## W2Mo3S6Se4 (space group Cm, no. 8), neutral V_W (next to 3 S and 3 Se), 30-site supercell
HISS results
computed gap between the highest occupied and lowest unoccupied levels: 0.144 eV
largest on-site spin moment: 0.356 μB

## CsB3H8 (space group Cmcm, no. 63), neutral V_H (site 1 of 3), 72-site supercell
PBE0 results
computed gap between the highest occupied and lowest unoccupied levels: 2.688 eV
total magnetization of the cell: 1 μB
largest on-site spin moment: 0.060 μB

## CdNiC2O6 (space group R-3, no. 148), Pt_Ni, 1 in every 7 substituted
GAM results
computed gap between the highest occupied and lowest unoccupied levels: 0.572 eV

## In3Ga5P2As6 (space group P1, no. 1), neutral V_P (site 2 of 2), 32-site supercell
DFT-HSE06 results
computed gap between the highest occupied and lowest unoccupied levels: 0.000 eV